DFT results

| crystal | symmetry | method | result |
|---|---|---|---|
| C13H18N2O4 | Cc | r2SCAN+rVV10 | electron occupation of the 2p subshell per carbon atom 2.8; band center ε_2p − E<sub>VBM</sub> of occupied C states -4.72 eV; electron occupation of the 1s subshell per hydrogen atom 0.6; band center ε_1s − E<sub>VBM</sub> of occupied H states -6.06 eV; electron occupation of the 2p subshell per oxygen atom 4.9; band center ε_2p − E<sub>VBM</sub> of occupied O states -3.45 eV |
| tetragonal TiMn<sub>3</sub>Ir<sub>2</sub>Al<sub>2</sub> | P-4m2, #115 | r²SCAN | average volume of titanium atoms by Bader partitioning 9.3 Å3; average volume of manganese atoms by Bader partitioning 12.3 Å3; average volume of iridium atoms by Bader partitioning 26.6 Å3; average volume of aluminum atoms by Bader partitioning 6.7 Å3 |
| monoclinic FeGeS | P2<sub>1</sub>/c, #14 | r²SCAN | hole effective mass along [010] 2.1 m_e; hole effective mass m<sub>h</sub>* at 10° from the (001) normal 2.6 m_e; hole eff. mass (10° from a) 6.2 m_e |
| K3La2CeO6 | C2/m | HSE06 | maximum magnitude of the atomic-sphere moment μ(Ce) 0.93 Bohr magnetons |
| trigonal TiCr<sub>3</sub>Ge<sub>2</sub>C<sub>2</sub> | P3m1, #156 | r²SCAN | magnetic moment 0.23 μB/atom |
| tetragonal V<sub>2</sub>Co<sub>2</sub>Au | P4/mbm, #127 | r²SCAN | V–Co nearest-neighbor distance 2.42 angstrom; Co–Au nearest-neighbor distance 2.67 angstrom |
| hexagonal CsC<sub>8</sub> | P6/mmm, #191 | r²SCAN | ρλ along the worst axis 174 ×10⁻¹⁶ Ω m² |
| L12 NbRu3 | Pm-3m | r²SCAN | elastic tensor component C<sub>11</sub> 404 GPa; elastic tensor component C<sub>12</sub> 230 GPa; elastic tensor component C<sub>44</sub> 180 GPa |